Calculations on an O atom (bonded to 2 In and 1 Ga; 3.49 Å from the defect) at interstitial H (charge -1; as H on metal; nearest metals Zn at 1.7 Å, Zn at 1.8 Å, Ga at 3.3 Å, In at 3.5 Å and In at 3.6 Å) in reduced-density amorphous InGaZnO4 (ρ = 5.24 g cm⁻³) with r2SCAN meta-GGA (remark: such values missed their lab check; a learned potential made the glass; usually not the lowest form at this charge; includes a lasting rearrangement of the glass) yield a nuclear quadrupole coupling constant C_Q of ¹⁷O of 5.27 MHz and an asymmetry parameter of the nuclear quadrupole interaction of 0.26.